{"compound": "TiCl4 adsorbed on fluorinated anatase TiO2(001), with 4.7 terminal F per nm²", "system": "coverage 0.78 per nm², intact", "method": "r2SCAN+rVV10", "remark": "the real surface's reconstruction is left out", "minimum Cl-Ti distance between adsorbate Cl and surface Ti [Å]": 2.45, "minimum Ti-O distance between adsorbate Ti and surface O [Å]": 1.87, "largest Ti-Cl bond length change upon adsorption [Å]": 0.200}
{"compound": "trimethylchlorosilane adsorbed on clean TiN(100)", "system": "intact molecule, surface coverage 0.86 nm^-2", "method": "vdW-DF2", "remark": "at best metastable, as a reacted form is lower in r2SCAN+rVV10", "minimum Cl-Ti distance between adsorbate Cl and surface Ti [Å]": 2.98}
{"compound": "TMCS/Ti(0001) adsorption system with a bare substrate surface", "system": "intact molecule, surface coverage 0.84 nm^-2", "method": "rev-vdW-DF2", "remark": "the program warned about an electronic state; at best metastable, as a reacted form is lower in r2SCAN+rVV10", "minimum Cl-Ti distance between adsorbate Cl and surface Ti [Å]": 2.58}